Calculated properties

Crystal & Space group & Theory & Computed widest gap in the density of states around E$_F$ [eV] & Computed E$_{LUMO}$ − E$_{HOMO}$ [eV] \\
\hline
Mg$_4$STe$_3$ & Pmn2$_1$, #31 & vdW-DF-cx & 2.602 & 2.602 \\